Simulation summary

Mg₃Sn₂ZnO₆ (No. 6), neutral O vacancy (V_{O}) (next to 1 Mg and 3 Sn), vs. pure elements, 24 atoms/cell / MACE-MPA-0+D3(BJ) (machine-learned potential) / formation energy E_f: 3.84 eV
Cu3Ga3Se2Te4 (Cc), neutral Te vacancy (site 4 of 4), 24-atom cell, from the pure elements / HSE06 (remark: doubtful: it includes the strain energy of another functional's geometry) / formation energy E_f: 2.40 eV